When wurtzite ZnO with 16.7% Na and 16.7% B on the cation sublattice (fully relaxed, one Zn₃₂Na₈B₈O₄₈ SQS, uniform switching through the layered hexagonal (P6_3/mmc) structure) is calculated with DFT-LDA (remark: not checked against measurements), the ΔE(reversed − initial), same dopant site occupancy is 9.5 meV per formula unit and the c-axis spontaneous polarization, half the polarization change on switching is 91.3 μC/cm2.

When the reaction Si-O + NH3 → Si-NH2 + H-O of one molecule with one Si-O bond in vitreous Hf₂Si₂O₅N₂ (at a representative 1.59 Å Si–O bond, attacked Si coordinated by 4 O, leaving O by 1 Si and 1 Hf, Si–O–Hf angle 129°) is calculated with rev-vdW-DF2 on r²SCAN+rVV10 geometries (remark: not checked against measurements; a learned potential made the glass; other bonds change too; the search is unsure in glasses with a metal), the initial-state energy (molecule next to the bond) referenced to the free gas and the bare glass is 1.44 eV.